substitutional N at the O site in amorphous InGaZnO4, ½N2 and ½O2 reservoirs, electron chemical potential at the CBM, O site with Ga/Zn/In bonds of 1.81/2.00/2.10 Å in the defect-free cell | HSE (remark: a learned potential made the glass; not checked against measurements, and a related check on crystals missed; one site in one model) | formation energy (charge +1) 5.50 eV | formation energy (charge -1) 4.09 eV
regular Si-O bond near the interface of SiO2 on Si(001), 0.7 Å into the amorphous SiO2 from interface 1, total charge 0, reaction: among the atoms of Si-O + H2O, a step that breaks O-H and forms Si-O and O-H | r²SCAN (remark: one path at one site in one model; a more direct path may be much lower; the reactants have a lower arrangement; only H's modes are counted; not checked against measurements) | zero-point correction to the forward barrier (with hydrogen) -0.130 eV | zero-point correction to the forward barrier (with deuterium) -0.092 eV | zero-point correction to the reverse barrier (with hydrogen) -0.125 eV | zero-point correction to the reverse barrier (with deuterium) -0.089 eV | zero-point correction to the reaction energy (with hydrogen) -0.005 eV | zero-point correction to the reaction energy (with deuterium) -0.004 eV
N on O's site in a stack of amorphous Al2O3 between Ru(0001) electrodes, 1.4 Å from the electrode's outer plane at interface 1, at a site bonded to 2 Al + 1 Ru, 10.5×10¹³ per cm² | r²SCAN (remark: one site in one model; the defect moves or rebonds away from this site; only its sign was checked against measurements) | shift of the electron barrier (positive if the effective work function rises) -0.20 eV
polar orthorhombic (Pca21) HfO2, lattice-matched to the polar phase's (101) plane under 0% biaxial strain, in its own preferred orientation by energy | GGA-PBEsol (remark: not checked against measurements) | calculated band gap 4.38 eV